At the PBEsol ΔSCF on HSE06 geometries level, a Si atom (bonded to 4 O at 1.60 to 1.65 Å; 3.4 Å from the defect's centre; 2.3 Å into the amorphous SiO2 from the interface) at interstitial H (charge +1; 2.0 Å into the amorphous SiO2 from the interface) in a stack of Hf0.5Zr0.5O2 on SiO2 (both amorphous) (remark: atoms' shifts narrowly missed their lab check; one small model of the interface; the frozen core made Si's shifts 12% too large in test molecules) shows a Si 2p ΔBE, final-state part (with defect minus without, same atom) of 0.02 eV.